barium orthotellurate (P2₁/c)
functional: HSE
computed energy band gap: 5.26 eV